Simulation summary

According to binary-encounter-Bethe (BEB) theory on G0W0 levels//ωB97X-D3(BJ), gaseous Pb(OH)4 (name: tetrahydroxolead) (remark: not checked against measurements; too low, as an outer core shell is left out) has a Maxwellian EII rate coefficient at kT_e = 2 eV of 1.4e-16 m³/s, a Maxwellian EII rate coefficient at kT_e = 3 eV of 1.5e-15 m³/s, a Maxwellian EII rate coefficient at kT_e = 5 eV of 1.2e-14 m³/s and a Maxwellian EII rate coefficient at kT_e = 10 eV of 6.9e-14 m³/s.

According to binary-encounter-Bethe (BEB) theory on G0W0 levels//ωB97X-D3(BJ), gaseous Hf(NMe2)2(OH)2 (name: bis(dimethylamido)dihydroxohafnium) (remark: not checked against measurements) has a Maxwellian EII rate coefficient at kT_e = 2 eV of 9.8e-16 m³/s, a Maxwellian EII rate coefficient at kT_e = 3 eV of 6.6e-15 m³/s, a Maxwellian EII rate coefficient at kT_e = 5 eV of 3.8e-14 m³/s and a Maxwellian EII rate coefficient at kT_e = 10 eV of 1.9e-13 m³/s.